Simulation summary

| Crystal | Case | Method | Remark | Gallium-71 quadrupolar coupling C_Q [MHz] | Asymmetry parameter η of the electric field gradient tensor |
|---|---|---|---|---|---|
| a-InGaZnO4 (low density, 5.53 g/cc) | Ga atom (neighbours O at 1.82, 1.83 and 1.87 Å; H at 1.64 Å; nearest metal Ga at 3.11 Å; 1.64 Å from the defect) at an O vacancy holding two H (charge 0; as two H on metals; the missing O was bonded to 3 In and 1 Ga; nearest metals Ga at 1.9 Å, In at 2.3 Å, In at 2.4 Å, In at 2.8 Å and In at 3.6 Å) | HSE06 on r2SCAN geometries | such values missed their lab check; a learned potential made the glass; includes a lasting rearrangement of the glass | -14.0 | 0.16 |